Calculations on the intermediate in the aqueous cleavage of the Ta-O bond of TaO(OH)2-OTaO(OH)2 (a cluster model of Ta2O5) by HF (2 further explicit waters, etchant at 1 mol/L, a path on which the metal first binds the new group; at this point: with the bond whole and a new group other than water on the metal) with ωB97M-V/SMD//B3LYP-D4 yield a Ta-O Wiberg bond order (bond to the leaving group) of 0.91, an intrinsic atomic orbital charge on the central Ta of 2.02 e, an intrinsic atomic orbital charge on the leaving O of -0.82 e and a Ta-F Wiberg bond order (new bond) of 0.63.